DFT results

PbS2O5 (space group P2_1/c) | HSE06 hybrid DFT | calculated min. direct gap 5.153 eV
L12 VPd3 | GGA-PBEsol | calculated bandgap energy 0.00 eV
RePt3S6Se2 (space group P2/m) | GGA-PBE | net magnetic moment μ 0.12 μB per atom
NbWS2Se2 (space group P3m1) | GFN1-xTB (tight binding) | average volume per atom 17.6 A^3/atom